Simulation summary

When the (11-20) rhombohedral GaAl4As3Sb2 surface (R3m) (film 6.3 angstroms in thickness) is calculated with PBE, the electron affinity (EA) is 4.9 eV.
When a sheet of Sb4S3Te3 (Cm) (2 layers) is calculated with r2SCAN+rVV10, the electron affinity (EA) is 4.6 eV.
We ran HSE06@PBE on a free-standing 2D crystal of rhombohedral ordered In0.5Ga0.5S (R3m) (4L) (remark: doubtful) and found that its electron affinity (EA) is 5.0 eV.
When the (100) monoclinic YAl3N4 surface (C2/m) (film 19.8 angstroms in thickness) is calculated with HSE06@PBE, the electron affinity (EA) is 2.2 eV.
When the (010) monoclinic InAl2PAs2 surface (Cm) (film 6.1 angstroms in thickness) is calculated with PBEsol, the electron affinity (EA) is 4.9 eV.
When the (110) orthorhombic TiSnSe4 surface (Imma) (film 7.8 angstroms in thickness) is calculated with PBE, the electron affinity (EA) is 5.4 eV.
We ran SCAN on the (100) tetragonal ordered Ge0.5Si0.5O2 surface (P-421m) (film 8.6 angstroms in thickness) and found that its electron affinity (EA) is 5.3 eV.
When the (010) monoclinic Cu2InAlO4 surface (C2/m) (film 4.6 angstroms in thickness) is calculated with RPBE, the electron affinity (EA) is 3.9 eV.
We ran r2SCAN+rVV10 on the (11-20) surface of GaAlNAs (R3m) (5.3 Å film) and found that its electron affinity (EA) is 4.2 eV.
We ran PBEsol on the (010) orthorhombic silica surface (Pna21) (film 10.6 angstroms in thickness) and found that its electron affinity (EA) is 4.3 eV. When SiO2 (amorphous) is measured, the electron affinity is 0.9 eV (300 K, approximate).
We ran HSE06 on a sheet of SnCrTe3 and found that its electron affinity (EA) is 4.2 eV.
When a neutral Se-on-Te antisite in a sheet of Ga2TeSe (36-atom cell) is calculated with HSE06@PBE (remark: doubtful), the electron affinity (EA) is 4.1 eV.